First-principles data

α-cristobalite SiO2(101) with 4.9 single silanols per nm², band of the Si-O stretch of OH bonded to Si (mixed with the motion of the slab's own bonds; the lower in wavenumber of 2 such; one mode per cell) at the reacting site before the step O-Hf(C5H5)(NMe2)2* → O-HfH(C5H5)(NMe2)* + MeN=CH2 (earlier: HfCp(NMe2)3 binds at O-H and loses NMe2 as HNMe2), 1.6 nm² cell; rev-vdW-DF2 (remark: such values missed their lab check in r2SCAN+rVV10); harmonic wavenumber 876 cm-1